First-principles data

amorphous Si3N4 with surface densities of 4.3 NH2 and 4.3 NH per nm², reaction N-H* + Mo(NMe2)4 → N-Mo(NMe2)3* + HNMe2 (Mo(NMe2)4 = tetrakis(dimethylamido)molybdenum) at a full inhibitor layer of acetylacetone (enol) (bound by Hacac + NH2* → C5H7O2* + NH3; 3.4 per nm²), less one molecule per cell,, 1.16 nm² slab cell, gas phase at 10 Pa by transition-state theory on HSE06-D3(BJ)//r2SCAN+rVV10 (remark: not checked against measurements; its edge-sharing tetrahedra may be unusually reactive; one patch of a glass that a learned potential made; the slab has a lower form; with estimated vibrations) => Arrhenius activation energy of the reaction from the adsorbed state at 250 °C 3.51 eV, log10(k/s⁻¹) from the adsorbed state at 250 °C -20.8, log10 of the probability of reaction per gas-surface collision at 250 °C -35.5
hexagonal La2O3 (space group P-3m1), vacancy of La, charge 0, spin 1/2, about C1 symmetry, nucleus: La with 7 O at 2.28 to 2.81 Å, 4.03 Å from the atom with the most spin by hybrid DFT (HSE06) (remark: a lower, rearranged state exists; the state is in doubt) => integrated spin magnetization in the atom's Voronoi volume -0.001 electrons, Nd↑ − Nd↓ in the atom's PAW sphere -0.001 electrons
amorphous oxide of In and Zn in the atomic ratio 1:3, In atom (bonded to 5 O; to 6 O without the defect; 2.69 Å from the defect) at an O vacancy (charge 0; the missing O was bonded to 2 In and 2 Zn; nearest metals In at 1.4 Å, Zn at 2.1 Å, In at 2.7 Å, Zn at 3.2 Å and Zn at 3.3 Å) by DFT (r2SCAN) (remark: such values missed their lab check, which had only other elements; a learned potential made the glass; includes a lasting rearrangement of the glass) => ¹¹⁵In nuclear quadrupole coupling constant (C_Q) -161 MHz, quadrupolar asymmetry parameter ηQ 0.41
amorphous In-Ga-Zn oxide (In:Ga:Zn = 2:1:3), In atom (bonded to 5 O; 2.47 Å from the defect) at an O vacancy holding two H (charge +2; as one H on metal and a hydroxyl; the missing O was bonded to 1 In and 3 Zn; nearest metals Zn at 1.7 Å, Zn at 2.2 Å, Zn at 2.2 Å, In at 2.5 Å and Zn at 3.0 Å) by HSE06 on r2SCAN geometries (remark: such values missed their lab check, which had only other elements; a learned potential made the glass) => ¹¹⁵In nuclear quadrupole coupling constant (C_Q) 405 MHz
gas-phase reaction of Sn(SiH3) with a free electron to produce Sn and the SiH3⁻ anion by B2GP-PLYP-D3(BJ)//ωB97X-D3(BJ) (remark: not checked against measurements; an atom's spin-orbit lowering may be too small) => reaction threshold energy from thermochemistry at 0 K 0.93 eV
gaseous IrCp(cod), name: (1,5-cyclooctadiene)(cyclopentadienyl)iridium by r2SCAN-D4//ωB97X-D3(BJ) (remark: not checked against measurements) => vertical ionization energy 7.00 eV, adiabatic ionization energy (AIE) 6.62 eV
CH3/Rh(111), 1.01 nm² surface supercell by rev-vdW-DF2 (remark: at best metastable in rev-vdW-DF2; a forced packing, past saturation) => WF at 12.9 per nm² 4.37 eV, mean Bader charge per adsorbate at 12.9 per nm² -0.15 e
SiGe (space group F-43m, No. 216), lattice Ge atom given an initial recoil energy, 144-atom simulation box at 0 K, individual trajectory at recoil energy 24.8 eV, 4 bonded Si neighbours, impulse along [0.75 0.4 1] at 54° to the direction towards one of them, Ge atom 3.7 Å forward along the recoil axis and 1.3 Å off it by r2SCAN molecular dynamics (remark: may depend on the cell's size, as an interstitial ended nearer an image of its vacancy) => final number of germanium vacancies (V_Ge) 0.00, final number of silicon vacancies (V_Si) 1, final N_int + N_off-site + N_antisite 3, N_repl (same-species replacements) 0.00, final PKA displacement 7.2 Å
initially bare amorphous InGaZnO4, after adsorbing 6.0 HF per nm², 1.16 nm² cell by r2SCAN+rVV10 (remark: a rebuilt layer, which a real surface needn't reach; from a provisional projection; one patch of a glass that a learned potential made) => mean ICOHP of the intact back bonds to Ga, In, Zn before the modification (surface O bonded to 1 H of the added atoms) -5.50 eV, mean ICOHP of the intact back bonds to Ga, In, Zn after the modification (surface O bonded to 1 H of the added atoms) -4.22 eV
gaseous SeCl(NHMe), name: chloro(methylamido)selenium by ωB97M-V//ωB97X-D3(BJ) (remark: not checked against measurements; spin-contaminated) => vertical detachment energy (VDE) of the anion as a loosely bound fragment complex 4.23 eV
amorphous oxide of In and Ga in the atomic ratio 1:1, O atom (bonded to 1 In and 2 Ga at 1.82 to 2.27 Å), pristine structure from quench run 4 by DFT (r2SCAN) (remark: such values missed their lab check; a learned potential made the glass) => oxygen-17 quadrupolar coupling C_Q 5.28 MHz, quadrupolar asymmetry parameter ηQ 0.75
reaction 6 Al(CH3)3(g) + 1/2 [ScI3]2(g) → Al3Sc(s) + 3 AlI(g) + 18 CH3(g) by rev-vdW-DF2 (remark: this method missed its lab check, putting depositions too far uphill) => reaction energy without zero-point or thermal corrections 36.74 eV, ΔrG at 200 °C, pi = 1 bar for every gas 25.87 eV, ΔrG at 300 °C, pi = 1 bar for every gas 23.95 eV, ΔrG at 400 °C, pi = 1 bar for every gas 22.04 eV
polar orthorhombic (Pca21) HfO2 with Sc on 6.25% of the cation sites and compensating vacancies on 1.56% of the O sites, in-plane cell vectors of the polar phase's (001) plane scaled by -3% biaxial strain, own orientation of lowest energy, one special quasi-random Hf30Sc2O63 cell by r2SCAN+rVV10 (remark: not checked against measurements) => energy referenced to the polar Pca21 film -64.5 meV per formula unit
TiNiSi-type LaPtSn (space group Pnma), r2SCAN structure, axes b < a < c by r2SCAN+SOC + Boltzmann transport with a constant mean free path (remark: not checked against measurements) => transverse ordinary magnetoresistance Δρ/ρ0 (three-axis mean, B × mean free path = 100 T·nm) 3.2 %, transverse ordinary magnetoresistance Δρ/ρ0 (three-axis mean, B × mean free path = 1000 T·nm) 76 %, relative resistivity change from orbital motion in a longitudinal magnetic field, averaged over three axes at Bℓ = 100 T nm 0.98 %, relative resistivity change from orbital motion in a longitudinal magnetic field, averaged over three axes at Bℓ = 1000 T nm 14 %
P21/c Hf0.5Zr0.5O2 with 18.8% of the cations replaced by Nd, charge-balanced by O vacancies at 4.69% site concentration, zero external stress, random alloy modelled by one Hf13Zr13Nd6O61 SQS by r2SCAN+rVV10 (remark: not checked against measurements; a more distorted form of the stress-free monoclinic phase is lower) => ε∞ (mean) 4.59
decomposition of adsorbed IrF to Ir and F adatoms on Ir(211) precovered with 11.0 × 10¹⁴ O atoms/cm², 1.09 nm² surface supercell by harmonic transition-state theory on r2SCAN+rVV10//rev-vdW-DF2 (remark: the same calculation in rev-vdW-DF2 missed its lab check on clean surfaces' barriers; the layer rearranges into a higher form than its reference, and a lower one may exist; an adsorbed state may be short-lived; the barrier may be too high, as the path starts above the reactants' lowest state; the search may have missed a lower arrangement of the layer) => log₁₀(k_−1/s⁻¹), reverse step, per site with θ = 1 for each reacting adsorbate, T = 300 °C 10.1
free pair of neutral lithium and sodium atoms, lowest-energy state found, separate α and β spatial orbitals by scalar-relativistic CCSD(T) (remark: unlike r2SCAN's) => Nα − Nβ at R = 0.07 Å 0.00, Nα − Nβ at R = 0.2 Å 0.00, Nα − Nβ at R = 0.25 Å 0.00, Nα − Nβ at R = 0.3 Å 0.00, Nα − Nβ at R = 0.35 Å 0.00, Nα − Nβ at R = 0.4 Å 0.00
HNMe2 adsorbed on Si(111), with one H on each top Si atom, not dissociated, surface concentration 0.87E14 cm-2 by r2SCAN+rVV10 (remark: not checked against measurements) => E_slab+ads − E_slab − E_ads,free -0.27 eV
SiGe (space group F-43m) doped with 3.7×10²⁰ cm⁻³ In occupying 1.56% of the Si sublattice, ordered alloy supercell, periodic charge-neutral doping, pristine r2SCAN lattice constants, SOC not included by DFT (r2SCAN) (remark: not checked against measurements) => band velocity at the Fermi surface normalized to the undoped band's (corrected for the dopant array's band folding) 0.93, spectral weight retained by the unfolded band at EF 81 %, In-projected weight of the band at EF 5.2 %, wavefunction weight of the undoped band on the replaced atom at kF 0.6 %
one oxygen atom introduced into the amorphous Ti42Si8N50 structure, in one cell, at the highest saddle of the easiest endless path, with nearby atoms Si 1.72, Ti 2.15, Ti 2.19, Ti 2.71 Å away, without zero-point energy by RPBE on rescaled r2SCAN geometries (remark: not checked against measurements; a saddle's energy may be too low, if the glass itself settled; for H in metallic glasses such barriers are mostly above the measured ones; a learned potential made the glass) => activation energy Qp for permeation from gaseous triplet O2 on a per-atom basis -0.77 eV, activation energy for diffusion 3.06 eV
gas-phase reaction W(NMe2)5 → W(NMe2)4 + NMe2 by PBE0-D3(BJ) (remark: not checked against measurements) => bond dissociation enthalpy at 298 K 187.2 kJ/mol, reaction entropy change at 298 K, 1 bar 207 J/(mol K)
bare Pt(111) surface, one impact of a neutral 6.8 eV Xe atom, incident angle 30° (0° = normal), undeflected path 1.53 Å from one Pt and 1.72 Å from a second, both in the top layer, sample at 0 K, depths referenced to the topmost host atom, negative outward by r2SCAN molecular dynamics (remark: one trajectory, not a mean) => projectile kinetic energy Ek at time 1.3 fs 6.87 eV, projectile kinetic energy Ek at time 24 fs 6.91 eV, projectile kinetic energy Ek at time 44.4 fs 6.86 eV, projectile kinetic energy Ek at time 65.1 fs 6.40 eV, projectile kinetic energy Ek at time 87.5 fs 4.12 eV, projectile kinetic energy Ek at time 92.8 fs 3.42 eV
perovskite compound SrZrO3, monodomain P-1 phase under 0% (110) epitaxial strain, pseudocubic axes chosen so that a ≤ b, 0 K, lattice vectors fixed by DFT-PBEsol (remark: not checked against measurements) => smallest principal value of the zero-frequency dielectric tensor 34.5, principal static dielectric constant ε2 (ε1 ≤ ε2 ≤ ε3) 37.3, ε_static (largest eigenvalue) 40.1
reaction [Cu(C2H7NO)(H2O)4]²⁺ + C2H7NO ⇌ [Cu(C2H7NO)2(H2O)2]²⁺ + 2 H2O in aqueous solution, ligand, in any protonation state: ethanolamine by ωB97M-V/C-PCM//B3LYP-D4 with no outer waters (remark: the same calculation in ωB97M-V/SMD missed its lab check) => base-10 logarithm of the binding constant K at 25 °C 9.6